clean C54-type TiSi$_{2}$(001) in comparison with amorphous SiO$_{2}$ at a surface OH concentration of 4.1 per nm², initial uptake of tricarbonyl(trimethylenemethane)ruthenium after the inhibitor butanethiol (100 Pa; a layer with a one-molecule gap in each cell wherever it stays), precursor at 10 Pa | transition-state theory on rev-vdW-DF2//r2SCAN+rVV10 (no better than guessing on published processes) (remark: this method missed its lab check on sticking probabilities; first steps on ideal surfaces, not a film's selectivity; one patch of a glass that a learned potential made; the limits are for a further step that takes 1 s or no time; the reference surface relaxed to a lower form; the slab has a lower form; this approach missed its lab check on selectivity; uptake on TiSi2(001) is rough) | lower limit of log10 of the uptake rate on TiSi2(001) over that on SiO2 (150 °C): -16.1 | lower limit of log10 of the uptake rate on TiSi2(001) over that on SiO2 (250 °C): -13.4 | lower limit of log10 of the uptake rate on TiSi2(001) over that on SiO2 (350 °C): -11.3 | upper limit of log10 of the uptake rate on TiSi2(001) over that on SiO2 (150 °C): -10.0 | upper limit of log10 of the uptake rate on TiSi2(001) over that on SiO2 (250 °C): -6.0 | upper limit of log10 of the uptake rate on TiSi2(001) over that on SiO2 (350 °C): -3.1